First-principles data

According to DD-PBE0, a defect of charge +2 consisting of holes self-trapped as a peroxide in an amorphous oxide of indium, gallium and zinc in the atomic ratio 3:1:2 (on atoms within a few Å of an O site at the top of the valence band, originally bonded to Ga at 1.86 Å, Zn at 1.98 Å, Zn at 2.16 Å, In at 2.21 Å) (remark: a learned potential made the glass; not checked against measurements, and a related check on crystals missed; one site in one model) has a charge-state transition level (2+/0) under the CBM of 1.57 eV and a charge-state transition level (2+/0) referenced to the VBM of 1.37 eV.
At the r2SCAN level, H interstitial in low-density amorphous InGaZnO4 (5.53 g/cm³) (average of all samples) (remark: a learned potential made the glass; not checked against measurements; the RPA puts such levels lower in energy; some of its traps are shallow in r2SCAN, and may ionise in a larger cell) shows an EC − ε(+1/-1) with each charge state at its lowest-energy site of -0.56 eV.